Y7LaO12 (011) [C2/c] was studied in HSE06, as a correction to r2SCAN, where its electron affinity (EA) from the HSE06 hybrid functional equals 1.07 eV and its ionization energy I from DFT-HSE06 equals 6.67 eV.